Computed values

## RuSe2 [Pa-3], (001) surface, 8.9 Å film
DFT (PBEsol) results
ionization potential (IP): 4.97 eV

## Al₄As₂PSb [#156], neutral As vacancy (site 1 of 2), supercell of 32 atoms
DFT (PBE) results
remark: doubtful
total spin magnetic moment of the cell: 0.332 μ_B
maximum local spin moment: 0.017 μ_B

## niobium metal, slab cut parallel to the (111) plane, thickness t ≈ 8 Å
DFT (PBEsol) results
calculated band gap Eg: 0.00 eV

## CuPt-ordered Ga₀.₅In₀.₅As(112̄0) slab, 6.2 Å thick
HSE06 hybrid DFT results
calculated band gap Eg: 0.95 eV
observed: bulk Ga0.5In0.5As (alloy, F-43m): band gap = 0.81 eV

## B₄Rb₄S₃Se₉ [#1]
HSE06@PBE results
calculated band gap Eg: 2.66 eV

## BiO₁₄Sb₃Sn₄ [#166]
SevenNet-0 (machine-learned potential) results
remark: doubtful: the cell and its end members may not have kept one structure
excess enthalpy over a mechanical mixture of Fd3̄m Bi₂Sn₂O₇ and Fd3̄m Sb₂Sn₂O₇: -3.387 meV atom⁻¹

## Ru₃Ta₂Ti [#123]
PET-OMat-S (machine-learned potential) results
remark: without LO-TO splitting
ω_max(Γ): 264 cm⁻¹

## Ga4AlAs5 [Cm], (010) surface, 8.2 Å film
vdW-DF results
ionization potential (IP): 5.06 eV